Computed values

(SF₆)(F₂) (C2/c); DD-r2SCANH; DD-r²SCANH Eg(min. direct) − Eg(fundamental): 0.13 eV
PbPa₂O₆ (lead protactinium oxide) (P3̄1m); DD-r2SCANH with spin-orbit coupling; DD-r²SCANH Eg(min. direct) − Eg(fundamental): 0.15 eV
BeMoO₄ (beryllium molybdenum oxide) (I4̄); DD-r2SCANH with spin-orbit coupling; DD-r²SCANH Eg(min. direct) − Eg(fundamental): 0.00 eV
olivine-type LiScSiO₄; DD-r2SCANH; DD-r²SCANH Eg(min. direct) − Eg(fundamental): 0.00 eV
BaLa2AlO4N (I4/mcm); DD-r2SCANH with spin-orbit coupling; DD-r²SCANH Eg(min. direct) − Eg(fundamental): 0.06 eV
ReTeSeCl₄ (I4̄); DD-r2SCANH with spin-orbit coupling; DD-r²SCANH Eg(min. direct) − Eg(fundamental): 0.00 eV
BiScO3 (R-3); DD-r2SCANH with spin-orbit coupling; DD-r²SCANH Eg(min. direct) − Eg(fundamental): 0.64 eV
TlGa₂(BO₃)₃ (P3̄c1); DD-r2SCANH with spin-orbit coupling; DD-r²SCANH Eg(min. direct) − Eg(fundamental): 0.40 eV
MgGaBr₃ (magnesium gallium bromide) (Pnma); DD-r2SCANH with spin-orbit coupling; DD-r²SCANH Eg(min. direct) − Eg(fundamental): 0.54 eV
Cd₂AlPaO₆ (cadmium aluminum protactinium oxide) (P2₁/c); DD-r2SCANH with spin-orbit coupling; DD-r²SCANH Eg(min. direct) − Eg(fundamental): 0.45 eV
Mg₁₅Te₄Se₁₁ (P3m1); DD-r2SCANH with spin-orbit coupling; DD-r²SCANH Eg(min. direct) − Eg(fundamental): 0.00 eV
LiTaN2 (R-3m); DD-r2SCANH with spin-orbit coupling; DD-r²SCANH Eg(min. direct) − Eg(fundamental): 0.73 eV
ordered Hg₀.₂₅Zn₀.₇₅O (C2); DD-r2SCANH with spin-orbit coupling; DD-r²SCANH Eg(min. direct) − Eg(fundamental): 0.08 eV
Al₃VN₄ (aluminum vanadium nitride) (P6₃/mmc); DD-r2SCANH; DD-r²SCANH Eg(min. direct) − Eg(fundamental): 0.35 eV
AgHgCdGaS4 (Pc); DD-r2SCANH with spin-orbit coupling; DD-r²SCANH Eg(min. direct) − Eg(fundamental): 0.00 eV
KZnH₃ (potassium zinc hydride) (P2₁2₁2₁); DD-r2SCANH with spin-orbit coupling; DD-r²SCANH Eg(min. direct) − Eg(fundamental): 0.30 eV
BaHfSe3 (Pnma); DD-r2SCANH with spin-orbit coupling; DD-r²SCANH Eg(min. direct) − Eg(fundamental): 0.00 eV
AlGeP (P3m1); DD-r2SCANH with spin-orbit coupling; DD-r²SCANH Eg(min. direct) − Eg(fundamental): 0.48 eV
Rb₂Ti(IO₃)₆ (R3̄); DD-r2SCANH with spin-orbit coupling; DD-r²SCANH Eg(min. direct) − Eg(fundamental): 0.18 eV
La2N2S (C2/c); DD-r2SCANH with spin-orbit coupling; DD-r²SCANH Eg(min. direct) − Eg(fundamental): 0.13 eV
ScTaO₄ (scandium tantalum oxide) (I4₁md); DD-r2SCANH with spin-orbit coupling; DD-r²SCANH Eg(min. direct) − Eg(fundamental): 0.30 eV
ScSiSe₃ (R3̄); DD-r2SCANH with spin-orbit coupling; DD-r²SCANH Eg(min. direct) − Eg(fundamental): 0.11 eV
Ba₂AlSbS₅ (Pnma); DD-r2SCANH with spin-orbit coupling; DD-r²SCANH Eg(min. direct) − Eg(fundamental): 0.24 eV
Zr₄O₆(OH)₄·H₂O (Cc); DD-r2SCANH with spin-orbit coupling; DD-r²SCANH Eg(min. direct) − Eg(fundamental): 0.00 eV
LaCuI₄ (lanthanum copper iodide) (P4/nbm); DD-r2SCANH with spin-orbit coupling; DD-r²SCANH Eg(min. direct) − Eg(fundamental): 0.00 eV
Cu₂MgO₄ (copper magnesium oxide) (I4₁/a); DD-r2SCANH with spin-orbit coupling; DD-r²SCANH Eg(min. direct) − Eg(fundamental): 0.11 eV
HfNiGe (hafnium nickel germanide) (F4̄3m); DD-r2SCANH with spin-orbit coupling; DD-r²SCANH Eg(min. direct) − Eg(fundamental): 0.76 eV
Ba₂ZrNbO₆ (barium zirconium niobium oxide) (R3̄); DD-r2SCANH with spin-orbit coupling; DD-r²SCANH Eg(min. direct) − Eg(fundamental): 0.42 eV
Rb₂Ti₆O₁₃ (rubidium titanium oxide) (C2/m); DD-r2SCANH with spin-orbit coupling; DD-r²SCANH Eg(min. direct) − Eg(fundamental): 0.13 eV
SrLaAlGeO₆ (R3); DD-r2SCANH with spin-orbit coupling; DD-r²SCANH Eg(min. direct) − Eg(fundamental): 0.00 eV
Lu₂O₂(O₂) (C2/m); DD-r2SCANH with spin-orbit coupling; DD-r²SCANH Eg(min. direct) − Eg(fundamental): 0.06 eV
BiAlWO₆ (bismuth aluminum tungsten oxide) (P3); DD-r2SCANH with spin-orbit coupling; DD-r²SCANH Eg(min. direct) − Eg(fundamental): 0.43 eV